First-principles data

DFT-PBEsol predicts that GeSi4C5 (I-4, tetragonal) has an elastic constant C13 of 132.4 GPa, an elastic constant C33 of 377.3 GPa, an elastic constant C44 of 232.2 GPa, a Poisson's ratio (Hill average) of 0.172, a Vickers hardness (empirical estimate) of 27.09 GPa and a longitudinal speed of sound in a polycrystal of 10.89 km/s.
revPBE predicts that MoCrN2 (P-3m1, trigonal) has a lowest optical phonon at the zone centre (negative if imaginary) of 168.7 cm⁻¹.